DFT results

According to PBE, hexagonal NiCo2SiGe in P-6m2 has a density of states N(E) averaged over approximately E_F ± 0.2 eV of 0.887 states/eV per atom.
According to LDA, cubic perovskite lead hafnate (relaxed from Pm-3m) has a ΔH_f of -2.89 eV per atom.
At the PBE level, cubic Li4ZnCd3As4 in P-43m shows a lattice parameter a of 6.248 Å, a density of 4.969 g/cm3, an average distance from each atom to its closest neighbor of 2.672 Å, a minimum first-shell distance around Zn of 2.603 Å and a maximum distance from Zn to its first-shell neighbors of 2.603 Å.
At the GW (G0W0@PBE) level, trigonal ScInAl2O6 in P-3m1 (pressurized to 6 GPa) shows a calculated bandgap of 4.98 eV.